formula & space group & functional & energy of formation [eV/atom] & lab value \\
\hline
α-AlLiO2 & R-3m & DFT-PBEsol & -2.79 & AlLiO2 (phase not stated): formation enthalpy -1190 kJ/mol (298 K) \\
Mn4MgBa2KAs5 & P4mm & r2SCAN+rVV10 & -0.94 & - \\
SiBAsO6 & C2 & DFT-r2SCAN & -2.18 & - \\
Sc3Cs2O2N2 & P21/m & r2SCAN+rVV10 & -2.29 & - \\